Calculated properties

Formula  Symmetry  Method  Remark  Excess enthalpy over a mechanical mixture of Pm GeSi₅N₈ and Pm GeSi₅P₈ [meV atom⁻¹]
monoclinic GeSi₅P₇N  Pm  GGA-PBE  doubtful: the cell and its end members may not have kept one structure  -111.9
monoclinic GeSi₅P₂N₆  Pm  GGA-PBE  doubtful: the cell and its end members may not have kept one structure  157.9